DFT (r2SCAN) gives the rhombohedral TiTaCN(11-20) surface (R3m) (4.6 Å slab) (remark: doubtful: it includes the strain energy of another functional's geometry) a surface formation energy of 3.3 J/m^2.
DFT (r2SCAN) predicts that the monoclinic WMo6(100) surface (C2/m) (9.0 Å slab) has a density of states within about 0.2 eV of the Fermi energy of 0.740 states/eV per atom.
DFT (PBE) predicts that tetragonal La2AuZn (P4/mmm) has a frequency of the lowest Γ-point optical mode (negative values denote imaginary frequencies) of 58.42 1/cm.
DFT (PBE) predicts that a sheet of CdMnBrCl3 has a net magnetic moment μ of 0.8 μ_B/atom.
PBE+D3(BJ) gives a sheet of monoclinic Hf2ZrSe3Te3 (Cm) (layer count 1) an E_form of -1.0 eV/atom.
In experiments on Li2H2SO5 (P21), the formation enthalpy is -414.2 kcal/mol (298 K). MACE-MPA-0 (machine-learned potential) gives Li2H2SO5 (P21) an E_form of -1.8 eV/atom.
DFT (r2SCAN) predicts that ZrTiSi2 (P21/m) has a lattice parameter a of 5.169 Å, a unit-cell edge length b of 3.712 Å, a unit cell dimension c of 6.793 Å and a β (conventional cell) of 91.21 degrees.
Measurements on Bi (phase not stated) find a mean surface energy of 0.55 J/m² (523 K, approximate value). DFT (PBEsol) gives the rhombohedral bismuth(0001) surface (R-3m) (15.5 Å slab) a surface formation energy of 0.3 J/m^2.